Computed values

Q: What does LAK give for Ni3S4 (space group I41/amd)?
A: The N(E) within ~0.4 eV of E_F is 0.573 states/eV per atom.

Q: What does r2SCAN+SOC give for a neutral Al-on-Ti antisite (6-fold site) in Hf2Ti3Al2C3 (space group R-3m) (40-atom cell)?
A: The N(E) within ~0.4 eV of E_F is 0.292 states/eV per atom.

Task: estimate the r2SCAN+D3(BJ) result for a neutral interstitial lithium atom (Liᵢ) in triclinic Sn₄Ge₃ (space group #1) (28 atoms per supercell).
Answer: N(E) within ~0.4 eV of E_F 0.129 states/eV per atom

Q: What does HISS give for a neutral vacancy on the copper sublattice (V_Cu) (site 4 of 5) in orthorhombic Cu₁₀ZrSc (space group #47) (24 atoms per supercell)?
A: The N(E) within ~0.4 eV of E_F is 0.466 states/eV per atom.

Task: estimate the r2SCAN result for rhombohedral GdBaO₃ (space group #167).
Answer: N(E) within ~0.4 eV of E_F 0.346 states/eV per atom, spin polarization P close to the Fermi level 94.26 % and largest atomic spin magnetic moment 6.556 μB

Task: estimate the optB88-vdW result for tetragonal AgAuPdSc (space group #119).
Answer: N(E) within ~0.4 eV of E_F 0.405 states/eV per atom

Task: estimate the PBEsol result for a neutral iridium antisite on the platinum site (Ir_Pt) in cubic Pt₃Ir (space group #221) (32 atoms per supercell).
Answer: N(E) within ~0.4 eV of E_F 1.385 states/eV per atom

Q: What does AM05 give for tetragonal AgPd₁₂Y₃ (space group #123)?
A: The N(E) within ~0.4 eV of E_F is 0.732 states/eV per atom.

Q: What does BEEF-vdW give for monoclinic Cu₆Ni₄RhCo₃ (space group #6)?
A: The N(E) within ~0.4 eV of E_F is 0.936 states/eV per atom, the spin polarization P close to the Fermi level is -55.21 % and the largest atomic spin magnetic moment is 1.627 μB.

Task: estimate the PBEsol result for cubic Al₇Ag (space group #225).
Answer: N(E) within ~0.4 eV of E_F 0.364 states/eV per atom

Task: estimate the r2SCAN result for tetragonal BiTi₇ (space group #139).
Answer: N(E) within ~0.4 eV of E_F 1.211 states/eV per atom

Q: What does HSEsol give for substitutional nickel on the copper site (Ni_Cu) (8-fold site) in tetragonal Cu₄Ag₅ (space group #139) (dopant: Ni, 25%)?
A: The N(E) within ~0.4 eV of E_F is 0.248 states/eV per atom.